## monoclinic lead(IV) oxide(100) surface (space group C2/m), slab thickness = 7.8 Å
HISS results
remark: doubtful: it includes the strain energy of another functional's geometry
surface energy per unit area: 0.77 J/m^2

## VTaC2 (space group C2/m), (100) surface, 19.4 Å film
TM results
remark: doubtful: it includes the strain energy of another functional's geometry
surface energy per unit area: 1.76 J/m^2